First-principles data

According to MS0, a (110)-oriented surface of Cd2SPo in I-42d (slab thickness = 6.7 Å) has an ionization energy of 5.30 eV.